diamond cubic Si (Fd-3m), interstitial W, charge +1, spin 1/2, about C3v symmetry, nucleus: Si with 4 Si at 2.35 to 2.36 Å, 6.09 Å from the atom with the most spin, mean of 6 alike; hybrid DFT (HSE06) (remark: sensitive to the k-mesh; the isotropic part lacks core polarization); ²⁹Si principal hyperfine coupling constant (smallest in magnitude) -3.78 MHz; ²⁹Si hyperfine parameter A2 (principal values ordered by magnitude) -3.86 MHz; largest-magnitude principal component of A(²⁹Si) -5.48 MHz
β-trisilicon tetranitride, N monovacancy (VN), charge -2, spin 1/2, on the N site with 3 Si at a mean 1.74 Å, about Cs symmetry, nucleus: Si with 4 N at 1.71 to 1.75 Å, 5.19 Å from the atom with the most spin, mean of 2 alike; hybrid DFT (HSE06) (remark: the isotropic part lacks core polarization); ²⁹Si principal hyperfine coupling constant (smallest in magnitude) -53.3 MHz; ²⁹Si hyperfine parameter A2 (principal values ordered by magnitude) -53.5 MHz; largest-magnitude principal component of A(²⁹Si) -61.2 MHz
zinc-blende GeSi, B–vacancy defect pair (BSi–VSi), an ordered alloy, charge -1, spin 1, about Cs symmetry, nucleus: Si with 4 Ge at 2.40 to 2.41 Å, 6.19 Å from the atom with the most spin, mean of 2 alike; hybrid DFT (HSE06) (remark: the isotropic part lacks core polarization); ²⁹Si principal hyperfine coupling constant (smallest in magnitude) -4.07 MHz; ²⁹Si hyperfine parameter A2 (principal values ordered by magnitude) -4.23 MHz; largest-magnitude principal component of A(²⁹Si) -7.51 MHz
α-quartz silicon(IV) oxide, Tc replacing Si (TcSi), charge +2, spin 1/2, about C2 symmetry, nucleus: Si with 4 O at 1.58 to 1.73 Å, 3.26 Å from the atom with the most spin, mean of 2 alike; hybrid DFT (HSE06) (remark: the isotropic part lacks core polarization); ²⁹Si principal hyperfine coupling constant (smallest in magnitude) -8.11 MHz; ²⁹Si hyperfine parameter A2 (principal values ordered by magnitude) -8.16 MHz; largest-magnitude principal component of A(²⁹Si) -12.4 MHz
Si2N2O (Cmc21), F on O's site next to a vacancy of Si, charge -1, spin 1, about C1 symmetry, nucleus: Si with 1 O at 1.63 Å and 3 N at 1.69 to 1.74 Å, 1.69 Å from the atom with the most spin; hybrid DFT (HSE06) (remark: the isotropic part lacks core polarization); ²⁹Si principal hyperfine coupling constant (smallest in magnitude) 12.6 MHz; ²⁹Si hyperfine parameter A2 (principal values ordered by magnitude) 16.0 MHz; largest-magnitude principal component of A(²⁹Si) 16.3 MHz
w-aluminium nitride, Si replacing N (SiN), charge +1, spin 1, about Cs symmetry, nucleus: Si with 4 Al at 2.26 to 2.41 Å, part of the defect and with the most spin; hybrid DFT (HSE06) (remark: the isotropic part lacks core polarization); ²⁹Si principal hyperfine coupling constant (smallest in magnitude) -51.3 MHz; ²⁹Si hyperfine parameter A2 (principal values ordered by magnitude) -53.6 MHz; largest-magnitude principal component of A(²⁹Si) 59.5 MHz
4H-carborundum (P63mc, no. 186), Cl replacing C (ClC), 4H polytype, charge +2, spin 1/2, on the hexagonal site of C, about Cs symmetry, nucleus: Si with 4 C at 1.88 to 1.90 Å and 1 Si at 2.62 Å, 2.62 Å from the atom with the most spin, mean of 2 alike; hybrid DFT (HSE06) (remark: the isotropic part lacks core polarization); ²⁹Si principal hyperfine coupling constant (smallest in magnitude) -24.1 MHz; ²⁹Si hyperfine parameter A2 (principal values ordered by magnitude) -24.3 MHz; largest-magnitude principal component of A(²⁹Si) -27.3 MHz
HfSiO4 (I41/amd), vacancy of O next to a vacancy of Si, charge -1, spin 1/2, about C1 symmetry, nucleus: Si with 4 O at 1.62 to 1.63 Å, 5.46 Å from the atom with the most spin; hybrid DFT (HSE06) (remark: this charge is never the stable one; the isotropic part lacks core polarization); ²⁹Si principal hyperfine coupling constant (smallest in magnitude) -0.46 MHz; ²⁹Si hyperfine parameter A2 (principal values ordered by magnitude) -0.50 MHz; largest-magnitude principal component of A(²⁹Si) -1.04 MHz